{"compound": "amorphous mixed oxide of indium, gallium and zinc in the atomic proportions 2:1:2", "system": "15 O atoms (those within 4 Å of the defect) at an O vacancy holding one H (charge +1; as H on metal; the missing O was bonded to 2 Ga and 1 Zn; nearest metals Ga at 1.7 Å, Zn at 2.1 Å, Ga at 2.8 Å, Zn at 2.9 Å and In at 3.4 Å)", "method": "r2SCAN meta-GGA", "remark": "not checked against measurements; a learned potential made the glass; includes a lasting rearrangement of the glass; without the cell's charged background, about 0.2 eV higher per unit of positive charge", "average initial-state O 1s BE shift vs. the same atoms in the defect-free cell [eV]": 0.21}
{"compound": "amorphous gallium-zinc oxide (1:2 Ga:Zn)", "system": "11 O atoms (those within 4 Å of the defect) at an O vacancy (charge 0; the missing O was bonded to 1 Ga and 3 Zn; nearest metals Zn at 1.6 Å, Zn at 1.7 Å, Ga at 1.8 Å, Zn at 2.3 Å and Zn at 3.5 Å)", "method": "r2SCAN meta-GGA", "remark": "not checked against measurements; a learned potential made the glass", "average initial-state O 1s BE shift vs. the same atoms in the defect-free cell [eV]": -0.05}
{"compound": "amorphous mixed oxide of indium, gallium and zinc in the atomic proportions 3:1:2", "system": "17 non-hydroxyl O atoms (those within 4 Å of the defect) at two interstitial H from a split H2 (charge 0; as one H on metal and a hydroxyl; the metals nearest to either H are Zn at 1.6 Å, Zn at 1.9 Å, Ga at 2.3 Å, Zn at 2.5 Å and In at 2.7 Å)", "method": "r2SCAN meta-GGA", "remark": "not checked against measurements; a learned potential made the glass; includes a lasting rearrangement of the glass", "average initial-state O 1s BE shift vs. the same atoms in the defect-free cell [eV]": 0.03}
{"compound": "amorphous indium-gallium oxide (1:1 In:Ga)", "system": "14 non-hydroxyl O atoms (those within 4 Å of the defect) at interstitial H (charge +1; as a hydroxyl; nearest metals Ga at 2.3 Å, Ga at 2.4 Å, Ga at 2.7 Å, Ga at 2.8 Å and In at 2.9 Å)", "method": "r2SCAN meta-GGA", "remark": "not checked against measurements; a learned potential made the glass; without the cell's charged background, about 0.2 eV higher per unit of positive charge", "average initial-state O 1s BE shift vs. the same atoms in the defect-free cell [eV]": 0.18}
{"compound": "amorphous gallium-zinc oxide (1:1 Ga:Zn)", "system": "12 O atoms (those within 4 Å of the defect) at an O vacancy holding one H (charge -1; as H on metal; the missing O was bonded to 2 Ga and 1 Zn; nearest metals Ga at 1.2 Å, Ga at 1.8 Å, Zn at 2.1 Å, Ga at 3.4 Å and Ga at 3.7 Å)", "method": "r2SCAN meta-GGA", "remark": "not checked against measurements; a learned potential made the glass; metals trap two of the electrons; without the cell's charged background, about 0.2 eV higher per unit of positive charge", "average initial-state O 1s BE shift vs. the same atoms in the defect-free cell [eV]": -0.08}
{"compound": "HfO2/SiO2 bilayer on (001)-oriented Si0.5Ge0.5 epitaxially strained to the Si lattice", "system": "model's 7 O atoms bonded to four Hf in the amorphous HfO2 in a stack", "method": "PBEsol on HSE06 geometries", "remark": "atoms' shifts narrowly missed their lab check; one small model of the interface; the alloy is an ordered stand-in; includes this model's interface dipole", "avg. initial-state O 1s CLS w.r.t. the average BE within a-SiO2 on the upper channel face [eV]": 0.11, "minimum initial-state O 1s core-level shift relative to the mean binding energy inside the amorphous SiO2 on the top surface of the channel [eV]": -0.25, "maximum initial-state contribution to the O 1s chemical shift with respect to the interior average of the amorphous SiO2 on the channel's upper surface [eV]": 0.57}
{"compound": "amorphous Ga-Zn oxide (Ga:Zn = 5:1)", "system": "13 O atoms (those within 4 Å of the defect) at interstitial H (charge -1; as H on metal; nearest metals Zn at 1.7 Å, Ga at 1.7 Å, Zn at 2.5 Å, Ga at 2.9 Å and Ga at 3.1 Å)", "method": "r2SCAN meta-GGA", "remark": "not checked against measurements; a learned potential made the glass; usually not the lowest form at this charge; without the cell's charged background, about 0.2 eV higher per unit of positive charge", "average initial-state O 1s BE shift vs. the same atoms in the defect-free cell [eV]": -0.18}
{"compound": "amorphous In-Zn oxide (In:Zn = 1:2)", "system": "13 O atoms (those within 4 Å of the defect) at an O vacancy holding one H (charge +1; as H on metal; the missing O was bonded to 4 Zn; nearest metals Zn at 1.9 Å, Zn at 1.9 Å, Zn at 2.4 Å, Zn at 3.1 Å and Zn at 3.2 Å)", "method": "r2SCAN meta-GGA", "remark": "not checked against measurements; a learned potential made the glass; without the cell's charged background, about 0.2 eV higher per unit of positive charge", "average initial-state O 1s BE shift vs. the same atoms in the defect-free cell [eV]": 0.06}